Computed values

With SOGGA, we obtain for ZrAgAl [P-6m2] (+0.75% uniaxial strain along [0001]) (remark: without LO-TO splitting) a highest phonon wavenumber at q = 0 (without LO–TO splitting) of 321 cm^-1.
Calculations on NbV3C4 [Pm-3m] with PET-OMAD-S (machine-learned potential) (remark: without LO-TO splitting) yield a highest phonon wavenumber at q = 0 (without LO–TO splitting) of 740 cm^-1.
Calculations on Cu3InSb [P-6m2] with MACE-MPA-0 (machine-learned potential) (remark: without LO-TO splitting) yield a highest phonon wavenumber at q = 0 (without LO–TO splitting) of 185 cm^-1.
Calculations on Ga4AlP2As3 [R3m] (+3% (0001) biaxial strain, out-of-plane dimension fixed) with r2SCAN (remark: without LO-TO splitting) yield a highest phonon wavenumber at q = 0 (without LO–TO splitting) of 392 cm^-1.
With MACE-MPA-0+D3(BJ) (machine-learned potential), we obtain for Ga3AlNAs3 [Pm] (remark: without LO-TO splitting) a highest phonon wavenumber at q = 0 (without LO–TO splitting) of 443 cm^-1.
With SevenNet-l3i5 (machine-learned potential), we obtain for InGa3AlP5 [R3m] (remark: without LO-TO splitting) a highest phonon wavenumber at q = 0 (without LO–TO splitting) of 398 cm^-1.
Calculations on ilmenite ZnSnO3 (under uniaxial strain of +3.6% in the [0001] direction) with PET-MAD-S 1.6 (machine-learned potential) (remark: without LO-TO splitting) yield a highest phonon wavenumber at q = 0 (without LO–TO splitting) of 617 cm^-1.
With HSE06, we obtain for ZnGa3 [P-6m2] (on the lattice of ZnAl3) (remark: without LO-TO splitting) a highest phonon wavenumber at q = 0 (without LO–TO splitting) of 187 cm^-1.
With PBEsol, we obtain for YVSe4 [I41/amd] (remark: without LO-TO splitting) a highest phonon wavenumber at q = 0 (without LO–TO splitting) of 394 cm^-1.
Calculations on AsCrF6 [R-3] with PBEsol (remark: without LO-TO splitting) yield a highest phonon wavenumber at q = 0 (without LO–TO splitting) of 567 cm^-1.
Calculations on MgSiF6 [Fm-3m] with PBEsol (remark: without LO-TO splitting) yield a highest phonon wavenumber at q = 0 (without LO–TO splitting) of 720 cm^-1.
Calculations on TlO3Cl [R3m] with PBEsol (remark: without LO-TO splitting) yield a highest phonon wavenumber at q = 0 (without LO–TO splitting) of 887 cm^-1.
Calculations on LaRh2Cu4 [I4/mmm] with MACE-MPA-0 (machine-learned potential) (remark: without LO-TO splitting) yield a highest phonon wavenumber at q = 0 (without LO–TO splitting) of 238 cm^-1.
With r2SCAN, we obtain for BaHgIn3 [I-4m2] (remark: without LO-TO splitting) a highest phonon wavenumber at q = 0 (without LO–TO splitting) of 154 cm^-1.
With EAM (force field), we obtain for Ta3ZrW2 [P4/mmm] (remark: without LO-TO splitting) a highest phonon wavenumber at q = 0 (without LO–TO splitting) of 191 cm^-1.
Calculations on Sr2MnSnO6 [I4/m] (on the lattice of Sr2TiSnO6) with HSE06 (remark: without LO-TO splitting) yield a highest phonon wavenumber at q = 0 (without LO–TO splitting) of 748 cm^-1.
With r2SCAN+D3(BJ), we obtain for ScYO3 [P21/m] (remark: without LO-TO splitting) a highest phonon wavenumber at q = 0 (without LO–TO splitting) of 678 cm^-1.
Calculations on AgCuGa2O4 [P-6m2] with r2SCAN (remark: without LO-TO splitting) yield a highest phonon wavenumber at q = 0 (without LO–TO splitting) of 741 cm^-1.
With PBEsol, we obtain for Zr4Hf3TiGe4 [I-42m] (at the lattice parameters of Zr4TiNb3Ge4) (remark: without LO-TO splitting) a highest phonon wavenumber at q = 0 (without LO–TO splitting) of 293 cm^-1.
Calculations on Ti4Fe [I4/m] (+1.6% biaxial strain in the (001) plane, other dimensions held) with EAM (force field) (remark: without LO-TO splitting) yield a highest phonon wavenumber at q = 0 (without LO–TO splitting) of 280 cm^-1.
Calculations on Pt2AuCu3 [P4/mmm] with LDA (remark: without LO-TO splitting) yield a highest phonon wavenumber at q = 0 (without LO–TO splitting) of 230 cm^-1.
With r2SCAN, we obtain for KNbSe2 [P63/mmc] (remark: without LO-TO splitting) a highest phonon wavenumber at q = 0 (without LO–TO splitting) of 304 cm^-1.
Calculations on CuCd2GaSe4 [I-4] with HSE06 (remark: without LO-TO splitting) yield a highest phonon wavenumber at q = 0 (without LO–TO splitting) of 245 cm^-1.
With vdW-DF-cx, we obtain for LiZrIrSi [F-43m] (remark: without LO-TO splitting) a highest phonon wavenumber at q = 0 (without LO–TO splitting) of 432 cm^-1.